DFT results

According to DFT (LDA), Al2Ga2O8Si (C2/m, monoclinic) (remark: doubtful: it includes the strain energy of another functional's geometry) has a mixing enthalpy with respect to C2/m Al4SiO8 and C2/m Ga4SiO8 of -17.11 meV per atom.